PrCuGa in Imm2 / DFT (r2SCAN) (remark: 4f moments left out) / net magnetic moment μ: 0.00 μB/atom
Na2CO3 in C2/m / PBE0 / net magnetic moment μ: 0.00 μB/atom